DFT results

Formula  Case  Method  Remark  Result
the reaction N2H4* → NH2NH* + H* on Ir(211) precovered with 1.6 (EtCp) per nm²  1.82 nm² cell  harmonic transition-state theory on r2SCAN+rVV10//rev-vdW-DF2  the same calculation in rev-vdW-DF2 missed its lab check on clean surfaces' barriers  log10 of the forward rate coefficient in s⁻¹ at 200 °C 8.4; log10 of the forward rate coefficient in s⁻¹ at 300 °C 9.2; log10 of the forward rate coefficient in s⁻¹ at 400 °C 9.7; log10 of the reverse reaction rate per site in s⁻¹ at unit coverages and 300 °C 0.8
reaction Rh(CH2CHCHCH2)(Cp)* → Rh(Cp)* + CH2CHCHCH2* on Rh(111)  -  harmonic transition-state theory on RPBE//rev-vdW-DF2  an adsorbate's ring lies on the surface, and has nearly left its metal; DFT didn't follow the whole path  log10 of the forward rate coefficient in s⁻¹ at 200 °C 6.8; log10 of the forward rate coefficient in s⁻¹ at 300 °C 7.9; log10 of the forward rate coefficient in s⁻¹ at 400 °C 8.6
AlHCl2* → AlCl2* + H* on Al/Cu-terminated θ-CuAl2(101)  -  harmonic transition-state theory on rev-vdW-DF2  this method missed its lab check on barriers  log10 of the forward rate coefficient in s⁻¹ at 200 °C 11.8; log10 of the forward rate coefficient in s⁻¹ at 300 °C 12.2; log10 of the forward rate coefficient in s⁻¹ at 400 °C 12.4; log10 of the reverse reaction rate per site in s⁻¹ at unit coverages and 300 °C 10.3; log10 of the reaction probability per incident gas molecule at 300 °C 0.0
surface reaction HfH(NH)F_ads → HfHF_ads + NH_ads at the Hf/N-terminated (100) surface of HfN  -  harmonic transition-state theory on optB88-vdW//rev-vdW-DF2  the same calculation in rev-vdW-DF2 missed its lab check on barriers  log10 of the forward rate coefficient in s⁻¹ at 200 °C -11.5; log10 of the forward rate coefficient in s⁻¹ at 300 °C -7.3; log10 of the forward rate coefficient in s⁻¹ at 400 °C -4.3; log10 of the reverse reaction rate per site in s⁻¹ at unit coverages and 300 °C 7.9
dissociation of adsorbed HI into adsorbed H and I on Al-terminated Al3Ti(110) precovered with 6.4 I per nm²  surface cell area 1.4 nm²  harmonic transition-state theory on RPBE//rev-vdW-DF2  the layer has a lower arrangement that the search missed; may be too fast, as any rise to the separated fragments isn't counted  log10 of the forward rate coefficient in s⁻¹ at 200 °C 0.2; log10 of the forward rate coefficient in s⁻¹ at 300 °C 2.3; log10 of the forward rate coefficient in s⁻¹ at 400 °C 3.7; decadic logarithm of the reactive sticking coefficient at 300 °C in the absence of blocking by the layer -13.2
reaction SiH2Cl2* → SiH2Cl* + Cl* on Si-terminated IrSi(011) (axes b < a < c) precovered with 7.6 Si per nm²  surface cell area 1.57 nm²  harmonic transition-state theory on r2SCAN+rVV10//rev-vdW-DF2  the same calculation in rev-vdW-DF2 missed its lab check on clean surfaces' barriers  log10 of the forward rate coefficient in s⁻¹ at 200 °C 6.9; log10 of the forward rate coefficient in s⁻¹ at 300 °C 7.8; log10 of the forward rate coefficient in s⁻¹ at 400 °C 8.4; log10 of the reaction probability per incident gas molecule at 300 °C -4.3
the reaction HCN* → CH* + N* on Si-terminated NbSi2(10-12) precovered with 3.9 Si per nm²  1.53 nm² cell  harmonic transition-state theory on rev-vdW-DF2  this method missed its lab check on clean surfaces' barriers; the search may have missed a lower arrangement of the layer  log10 of the forward rate coefficient in s⁻¹ at 200 °C 1.9; log10 of the forward rate coefficient in s⁻¹ at 300 °C 4.0; log10 of the forward rate coefficient in s⁻¹ at 400 °C 5.4; log10 of the reaction probability per incident gas molecule at 300 °C -0.4
the reaction H2O* + I* → HI* + OH* on Mo(321) precovered with 6.3 I per nm²  1.11 nm² cell  harmonic transition-state theory on optB88-vdW//rev-vdW-DF2  the same calculation in rev-vdW-DF2 missed its lab check on clean surfaces' barriers  log10 of the forward rate coefficient in s⁻¹ per surface site at 200 °C, for unit coverages of the reactants -2.4; log10 of the forward rate coefficient in s⁻¹ per surface site at 300 °C, for unit coverages of the reactants 0.1; log10 of the forward rate coefficient in s⁻¹ per surface site at 400 °C, for unit coverages of the reactants 1.8
loss of one Cl atom from adsorbed SiHCl2 to the surface, forming SiHCl* and Cl*, on Si-terminated MoSi2(112) in the tetragonal phase  -  harmonic transition-state theory on r2SCAN+rVV10//rev-vdW-DF2  the same calculation in rev-vdW-DF2 missed its lab check on barriers; no saddle, as the path falls straight to the products  log10 of the forward rate coefficient in s⁻¹ at 200 °C 9.2; log10 of the forward rate coefficient in s⁻¹ at 300 °C 9.7; log10 of the forward rate coefficient in s⁻¹ at 400 °C 10.0; log10 of the reverse reaction rate per site in s⁻¹ at unit coverages and 300 °C 5.8
transfer of the acetylacetonate ligand from adsorbed Al(N(CH3)2)2(acac) to the Al/Ru-terminated RuAl(110) surface to leave adsorbed Al(N(CH3)2)2  acac: acetylacetonate  harmonic transition-state theory on optB88-vdW//rev-vdW-DF2  the same calculation in rev-vdW-DF2 missed its lab check on barriers  log10 of the forward rate coefficient in s⁻¹ at 200 °C 7.3; log10 of the forward rate coefficient in s⁻¹ at 300 °C 8.5; log10 of the forward rate coefficient in s⁻¹ at 400 °C 9.3; log10 of the reverse reaction rate per site in s⁻¹ at unit coverages and 300 °C 13.1; log10 of the reaction probability per incident gas molecule at 300 °C 0.0
reaction Co(Me-amd)2* → Co(Me-amd)* + Me-amd* on Si-terminated CoSi2(111) precovered with 5.4 CH3 per nm²  1.49 nm² cell, Me-amd: N,N'-dimethylacetamidinate  harmonic transition-state theory on RPBE//rev-vdW-DF2  the surface itself rearranges; an adsorbed state may be short-lived; the barrier may be far too high, as the path may not begin at the reactant's lowest pose; the barrier may be far too high, as the top wasn't joined to the reactant; no saddle, as the path falls straight to the products; may be too fast, as any rise to the separated fragments isn't counted; the reactant is unbound in this method, so this means little  log10 of the forward rate coefficient in s⁻¹ at 200 °C 11.8; log10 of the forward rate coefficient in s⁻¹ at 300 °C 12.0; log10 of the forward rate coefficient in s⁻¹ at 400 °C 12.2
SiH4(ad) → SiH3(ad) + H(ad) on Co/Si-terminated CoSi(100) precovered with CO at 3.4 × 10¹⁴ cm⁻²  surface cell area 1.17 nm²  harmonic transition-state theory on RPBE//rev-vdW-DF2  it may split as it lands  log10 of the forward rate coefficient in s⁻¹ at 200 °C 11.5; log10 of the forward rate coefficient in s⁻¹ at 300 °C 11.9; log10 of the forward rate coefficient in s⁻¹ at 400 °C 12.1